Calculated properties

Within DD-PBE0 on HSE06 geometries, Pb replacing Ga in β-gallium(III) oxide (charge 0, spin 1/2, on the Ga site with 6 O at a mean 2.00 Å, about Cs symmetry, nucleus: Ga with 6 O at 1.92 to 2.08 Å, 6.13 Å from the atom with the most spin, mean of 2 alike) (remark: this charge is never the stable one) is found to have a nuclear quadrupole coupling constant (NQCC) of gallium-69 of 8.72 MHz and a site spin magnetisation (Voronoi-cell integration) of 0.001 electrons. gaseous SiF3I (name: trifluoroiodosilane) was studied in G0W0@ωB97X-D3(BJ)//ωB97X-D3(BJ), where its ionisation energy of occupied level 7, counted from the highest, degenerate levels grouped equals 18.7 eV. Within transition-state theory with Eckart tunneling on ωB97M-V//ωB97X-D3(BJ), the gas-phase abstraction step [Ru(cymene)(chd)] + CH3 → [Ru(cyclo[C(CH(CH3)2)CHCHC(CH2)CHCH])(chd)] + CH4 (chd: 1,3-cyclohexadiene, cymene: p-cymene) (remark: not checked against measurements) is found to have a log₁₀ of the second-order rate constant (cm³ molecule⁻¹ s⁻¹) in the infinite-pressure limit at 100 °C of -19.2, a log₁₀ of the second-order rate constant (cm³ molecule⁻¹ s⁻¹) in the infinite-pressure limit at 200 °C of -18.3, a log₁₀ of the second-order rate constant (cm³ molecule⁻¹ s⁻¹) in the infinite-pressure limit at 300 °C of -17.5 and a log₁₀ of the second-order rate constant (cm³ molecule⁻¹ s⁻¹) in the infinite-pressure limit at 400 °C of -16.9. Within B2GP-PLYP-D3(BJ)//ωB97X-D3(BJ), the gas-phase ion-pair formation e⁻ + InH(NMe2)2 → InH(NMe2)⁻ + NMe2⁺ (rearranged) + e⁻ (remark: not checked against measurements) is found to have a thermodynamic threshold energy at 0 K of 6.62 eV. zirconium dioxide (space group Pca21) (polar orthorhombic phase (b < c < a), resolved shear on (001) in [010], other stresses zero) was studied in r2SCAN meta-GGA, where its τ_true(γ = 1.4%) equals 1.20 GPa, its τ_true(γ = 3.5%) equals 2.99 GPa, its τ_true(γ = 5.2%) equals 4.43 GPa, its τ_true(γ = 6.1%) equals 5.12 GPa, its τ_true(γ = 7%) equals 5.80 GPa and its τ_true(γ = 8.8%) equals 7.01 GPa. The band of the Si-N stretch of NH2 bonded to Si (mixed with the rock of CH3 bonded to Si; one mode per cell) at the reacting site after the step N-H* + SiMe3Cl → N-SiMe3* + HCl on (0001) surface of β-Si3N4 bearing 6.0 NH2 and 6.0 NH per square nanometer (slab model with a cell area of 1.5 nm²) was studied in r2SCAN+rVV10 (remark: the product may have lower forms), where its average interatomic distance in the bonds that stretch equals 1.722 Å, its longitudinal interatomic force constant (Cartesian IFC) of the bond equals 20.7 eV/Å² and its relative contribution of the named vibration to the band equals 39 %. Within LAK on r2SCAN geometries, a Ga atom (bonded to 4 O; 3.99 Å from the defect) at interstitial H (charge +1; as a hydroxyl; nearest metals Ga at 2.4 Å, Zn at 2.6 Å, Zn at 2.6 Å, Ga at 2.6 Å and Zn at 2.7 Å) in amorphous gallium zinc oxide with an atomic Ga:Zn ratio of 1:1 (remark: such values missed their lab check; a learned potential made the glass) is found to have a ⁷¹Ga quadrupole coupling C_Q (eQV_zz/h) of 22.6 MHz. S-site-doped 2H-MoS2 (P63/mmc) with an atomic ratio O/(S + O) of 1% (3.7×10²⁰ cm⁻³) (bulk layered host at its undoped r2SCAN+rVV10 lattice constants, regularly spaced neutral dopants, without spin-orbit effects) was studied in TASK on r2SCAN+rVV10 geometries (remark: not checked against measurements), where its no. of free carriers per dopant (host conduction or valence band) equals 0.00. The band of the N-H stretch of NH bonded to three Ti (7 modes per cell) at the reacting site before the step N-H* + MoO2Cl2 → N-MoO2Cl* + HCl on TiN(111) with a full layer of NH in place of the next N layer (slab model with a cell area of 0.9 nm²) was studied in rev-vdW-DF2 (remark: such values missed their lab check in r2SCAN+rVV10; an idealized termination), where its ω_harm (intensity-weighted mean) equals 3376 cm-1. Co diffusion along the coincidence interface of Ru(0001) with β-Si3N4(0001) (commensurate 25:3 interface supercell, rotated 30°, Si3N4 strained 2.6%/2.6%) was studied in RPBE (remark: the same calculation in r2SCAN missed its lab check; an idealized interface), where its migration energy of the substitutional cobalt–ruthenium vacancy complex along [2-1-10] equals 2.49 eV, its migration energy of the substitutional cobalt–ruthenium vacancy complex along [01-10] equals 2.49 eV, its cobalt interstitial or interstitialcy migration barrier in the [2-1-10] direction equals 1.64 eV and its cobalt interstitial or interstitialcy migration barrier in the [01-10] direction equals 1.64 eV. A Cl atom (bonded to Ti; Cl-Ti 2.24 Å) of intact adsorbed TiCl4 on bare amorphous Al2O3 (coverage 0.90 per nm²) was studied in r2SCAN ΔSCF on r2SCAN+rVV10 geometries (remark: its lab check passed, but had no case like this; one small patch, and a learned potential made the glass; at best metastable, as a reacted form is lower), where its Cl 2p3/2 core ionization energy (relative to the vacuum level of the surface with no adsorbate, calibrated using one experimental peak) equals 204.73 eV. Within r2SCAN+rVV10//rev-vdW-DF2, solid Dy(C11H24N3)(C5H5)2 (C11H24N3 has SMILES CC(C)[N-]C(=NC(C)(C)C)NC(C)C) (molecular solid, SG Pbca, 8 f.u./cell) (remark: the same calculation in rev-vdW-DF2 missed its lab check on differences between like compounds) is found to have a magnitude of the static lattice energy (vibrations neglected) of 143.2 kJ mol⁻¹ and a subl. enthalpy (298 K, ΔE_static − 2RT approximation) of 138.2 kJ mol⁻¹. An O atom (bonded to 2 Ga and 1 Zn at 1.82 to 1.98 Å) in amorphous multicomponent oxide with In, Ga and Zn cations in a mole ratio of 1:3:6 (no defects, quench #8) was studied in r2SCAN with semicore states (remark: such values missed their lab check; a learned potential made the glass), where its C_Q (e²qQ/h) of ¹⁷O equals 5.55 MHz. Within r2SCAN meta-GGA, an In atom (bonded to 6 O; 3.47 Å from the defect) at interstitial H (charge -1; as a hydroxyl; nearest metals Ga at 2.6 Å, Ga at 2.7 Å, Ga at 2.8 Å, Ga at 2.9 Å and Ga at 3.0 Å) in amorphous indium gallium oxide with an atomic In:Ga ratio of 1:5 (remark: not checked against measurements; a learned potential made the glass; metals trap two of the electrons, and in HSE06 such forms are almost never as stable as charge +1; includes a lasting rearrangement of the glass; without the cell's charged background, about 0.2 eV higher per unit of positive charge; with the core hole its sign may differ) is found to have an initial-state In 1s binding energy relative to the average for indium in the defect-free film of 0.23 eV and an In 1s binding energy shift in the initial-state approximation, relative to the same atom without the defect of 0.41 eV. The 12 In atoms in amorphous multicomponent oxide with In, Ga and Zn cations in a mole ratio of 1:3:2 (no defects, quench #6) was studied in LAK on r2SCAN geometries (remark: such values missed their lab check, which had only other elements; a learned potential made the glass), where its average absolute nuclear quadrupole coupling constant C_Q of ¹¹⁵In across all sites equals 210 MHz, its average magnitude of C_Q(¹¹⁵In) for the 6 In atoms bonded to 5 O equals 254 MHz and its average magnitude of C_Q(¹¹⁵In) for the 6 In atoms bonded to 6 O equals 167 MHz. calcium-doped tetragonal Hf0.25Zr0.75O2 (space group P42/nmc) with Ca on 3.12% of its cation sites and compensating vacancies on 1.56% of its O sites (zero stress, one Zr24Hf7CaO63 special quasirandom structure (SQS)) was studied in HSE06 on r2SCAN+rVV10 geometries (remark: the same calculation in r2SCAN+rVV10 missed its lab check), where its energy above the polar orthorhombic phase (Pca2_1) equals 27.9 meV per formula unit. The band of the skeletal bend at CH bonded to two C and two Mo (2 modes per cell) at the reacting site after the step RuCp2 → Ru(C5H5)* + C5H5* on bare Mo(110) (1.1 nm² cell) was studied in DFT (PBEsol) (remark: not checked against measurements; the product may have lower forms), where its IR intensity per cell with the field normal to the surface equals 0.1 km/mol. Within LC-ωPBE-D3(BJ)/SMD//B3LYP-D4, the SiF3-CH2NH2 cluster (modelling a low-k film, as deposited or after a plasma) undergoing Si-C bond cleavage by HF2⁻ in water (extra explicit waters: 3, etchant: 1 M, mechanism: associative) (remark: this method missed its lab check) is found to have a Gibbs energy change from the separated reactants to the first intermediate (adduct) at 25 °C of -66.3 kJ mol⁻¹, a ΔG of TS2 vs. separated reactants (Si–F formation, 25 °C) of -37.9 kJ mol⁻¹, a relative Gibbs energy of the adduct INT2 (25 °C, separated reactants as zero) of -73.7 kJ mol⁻¹, a Gibbs energy of the third transition state relative to the separated reactants (Si-C breaks and 3 H transfers, 25 °C) of 56.4 kJ/mol and a ΔG(separated reactants → product complex) at 25 °C of -171.3 kJ mol⁻¹. a single Mo adatom on Al(111) with 0.25 ML Ru substituted into the top layer was studied in DFT (PBEsol) (remark: not checked against measurements; a lower route may have been missed; a lower site may have been missed; the adatom is metastable, as it's lower once it enters or rearranges the surface; the adatom is partly embedded, or the surface buckles under it; functionals disagree on its spin; the added element's arrangement is assumed), where its surface migration energy by the hopping mechanism, easiest direction equals 2.651 eV and its activation energy for adatom exchange with a surface atom equals 0.181 eV. Within HSE06 on r2SCAN geometries, AlN (P63mc) with Se on 6.25% of the N sites (3.0×10²¹ cm⁻³) (periodic array of neutral dopants, at the undoped r2SCAN lattice, no spin-orbit coupling) (remark: not checked against measurements; the structure may be peculiar to so small a cell; one dopant per cell can't show mixed charge states) is found to have a no. of free carriers per dopant (host conduction or valence band) of 0.00. Within RPBE//rev-vdW-DF2, HI adsorbate on Rh(111) with a preadsorbed Me-amd density of 2.5 nm⁻² (1.57 nm² cell, Me-amd: N,N'-dimethylacetamidinate) (remark: the same calculation in rev-vdW-DF2 missed its lab check on clean surfaces) is found to have an adsorption energy ΔE_ads (exothermic negative) of 0.26 eV. Within RPBE//rev-vdW-DF2, adsorbed CH2CH2OH on the iridium (111) surface already bearing 1.9 methylcyclopentadienyl groups per square nanometer (periodic surface cell of 1.61 square nanometres) (remark: the same calculation in rev-vdW-DF2 missed its lab check on clean surfaces; the clean surface's cell may differ in width) is found to have a ΔΔE_ads vs. clean surface (positive = weaker binding) of 0.38 eV. A C atom (bonded to 3 H and C; 3.8 Å above the adsorbate-free surface's top heavy atom; one of 2 alike) of intact adsorbed SiH3(NiPr2) on clean monoclinic HfO2(-111) surface (adsorbate coverage of 0.76 per nm²) was studied in r2SCAN ΔSCF on r2SCAN+rVV10 geometries (remark: its lab check passed, but had no case like this; at best metastable, as a reacted form is lower), where its C 1s core ionization energy (relative to the vacuum level of the surface with no adsorbate, calibrated using one experimental peak) equals 289.70 eV. Within r2SCAN meta-GGA, a free-standing (0001) slab, 1.08 nm thick, of osmium (space group P63/mmc) (5 atomic layers thick, top surface covered by an ordered chlorine overlayer at 7.7 atoms nm⁻², T = 300 K, current ∥ [11-20]) (remark: not checked against measurements; the adsorbed atoms are so close that they probably repel and overlap) is found to have a ballistic electrical conductance per unit width with a rigid -0.2 eV shift of the Fermi level of 14.4 G₀/nm, a ballistic electrical conductance per unit width with a rigid -0.1 eV shift of the Fermi level of 15.6 G₀/nm, a ballistic electrical conductance per unit width with a rigid +0.1 eV shift of the Fermi level of 16.0 G₀/nm and a ballistic electrical conductance per unit width with a rigid +0.2 eV shift of the Fermi level of 16.9 G₀/nm. Within detailed balance with unit sticking on rev-vdW-DF2, HiPr-amd adsorbed on Al-terminated Ni2Al3(10-11) (HiPr-amd: N,N'-diisopropylacetamidine) (remark: this method missed its lab check on binding energies) is found to have a base-10 logarithm of the desorption rate constant in s⁻¹ at 200 °C of -3.2, a base-10 logarithm of the desorption rate constant in s⁻¹ at 300 °C of 1.0 and a base-10 logarithm of the desorption rate constant in s⁻¹ at 400 °C of 3.9. the aqueous cleavage of the Si-O bond of SiH(CH3)2-OSiH3 (a cluster model of a silylated oxide or low-k film) by acid hydrolysis with H3O⁺ (3 further explicit waters, etchant at 1 mol/L, associative path) was studied in PBE0-D3(BJ)/SMD//B3LYP-D4 (remark: this method missed its lab check; the change with temperature is unreliable; probably too high, as the hydronium must stay beside the bond), where its log10 k (Eyring, per bond, k in s⁻¹, 80 °C, 1 M etchant) equals -1.5 and its log10 k (Eyring, per bond, k in s⁻¹, 160 °C, 1 M etchant) equals -0.5. Within PBE0-D3(BJ)//ωB97X-D3(BJ), the gas-phase silylation WOCl4 + Si2Cl6 → WO(SiCl3)Cl3 + SiCl4 (remark: not checked against measurements) is found to have an enthalpy of activation at 298 K (singlet pathway, from separated reactants) of 188.6 kJ mol⁻¹. Si–N bond cleavage by F⁻ in the silicon nitride cluster model Si(NH2)2(OH)-NHSiH3 in aqueous solution (extra explicit waters: 4, etchant: 1 M, mechanism: associative) was studied in ωB97M-V/SMD//B3LYP-D4 (remark: this method missed its lab check; ωB97M-V's Si-N barriers are far below those from measured etch rates), where its Δ‡G at 25 °C (greatest increase from the reactants or any preceding local minimum) equals 64.7 kJ mol⁻¹, its log10 k (Eyring, per bond, k in s⁻¹, 25 °C, 1 M etchant) equals 1.5 and its log k2 (Eyring, per bond, k2 in M⁻¹ s⁻¹, 25 °C, infinite dilution) equals 1.5. A Zn atom (bonded to 4 O; 3.53 Å from the defect) at interstitial H (charge +1; as a hydroxyl; nearest metals Zn at 2.4 Å, Zn at 2.4 Å, Zn at 2.5 Å, Zn at 2.5 Å and Zn at 2.7 Å) in amorphous gallium zinc oxide with an atomic Ga:Zn ratio of 1:5 was studied in r2SCAN meta-GGA (remark: such values missed their lab check; a learned potential made the glass), where its C_Q(⁶⁷Zn) equals 32.0 MHz and its EFG asymmetry parameter η equals 0.23. The band of the bend of SiH bonded to three Si (mixed with the wag of NH2 bonded to Si; 2 modes per cell) at the reacting site after the step N-H* + SiMe3(NMe2) → N-SiMe3* + HNMe2 on silicon (100)-(2×1) surface with one NH2 group and one hydrogen atom per dimer and the groups lined up on one side of the row (slab model with a cell area of 1.2 nm²) was studied in DFT (PBEsol) (remark: not checked against measurements; the product may have lower forms; rough, from few k-points), where its absolute IR intensity A per cell (E ∥ surface, both directions summed) equals 480 km/mol. Within r2SCAN meta-GGA, C on Si's site next to Ga on Si's site in 4H-SiC (space group P63mc) (4H polytype, charge 0, Cs symmetry) is found to have a length of the defect's shortest C-C bond of 1.615 Å and a total magnetic moment (spin contribution) of 1 Bohr magnetons. Within LDA on r2SCAN+rVV10 geometries, the Mo(110)/wz-Al0.67Sc0.33N(0001)/Mo(110) heterostructure under short-circuit conditions (8 cation planes thick, ordered alloy with zigzag chains of the rarer cation, bcc Mo strained to fit the film, single domain, with Ga in place of all the outermost cations at its top interface) (remark: not checked against measurements; an interface reacted) is found to have a difference in electron barrier height averaged over both contacts (upward minus downward polarisation) of 0.38 eV and an up-polarity energy with respect to down polarity of -0.62 J/m^2.